Simulation summary

| Compound | System | Theory | Remark | Result |
|---|---|---|---|---|
| TiN/o-Hf0.5Zr0.5O2/TiN stack in short circuit ((001)-oriented Pca2_1 film, Ti-terminated (111) electrodes) | 8 cation planes thick, ordered alloy, rock-salt TiN strained to fit the film, abrupt single-domain model, polarization counted from cubic fluorite, with 1 O added for each outermost cation at its top interface, polarized toward the top interface | TASK on r²SCAN+rVV10 geometries | not checked against measurements; a band edge is near the Fermi level in r2SCAN+rVV10, so carriers may spill into the film; the reference film became distorted at an interface | electron barrier shift ΔΦe at the upper interface (nonstoichiometric minus stoichiometric) -0.28 eV |
| wurtzite CdSe | Si_i center | hybrid DFT (HSE06) | a lower state may be missing; the guest may have taken a host atom's site; a further charge may be stable; this method missed its lab check | maximum stable charge state 4 e |
| (101) face of alpha-cristobalite SiO2 carrying 4.9 hydroxyls per square nanometre as single silanols | O atom (in Cl3GaHHfO2; bonded to Ga and Hf) of the adsorbed product of the step Ga-O-H* + HfCl4 → Ga-O-HfCl3* + HCl (earlier: GaMe3 binds at O-H and loses Me as CH4, then H2O replaces the grafted group's Me with OH, releasing CH4 (twice)), 0.61 nm⁻² coverage | PBEsol ΔSCF on r²SCAN+rVV10 geometries | its lab check passed, but had no case like this; the product may have lower forms | O 1s BE (vs. E_vac of the adsorbate-free surface, one-point calibration to experiment) 536.62 eV; EB(O 1s) − EB(substrate O 1s) -1.33 eV |
| Mg/Hf co-doped rocksalt AlN with 4.17% Mg and 4.17% Hf on the cation sites | zero pressure, one Al44Mg2Hf2N48 SQS | HSE06 on r²SCAN+rVV10 geometries | this method missed its lab check | calculated band-gap energy (counting any defect levels) 4.24 eV |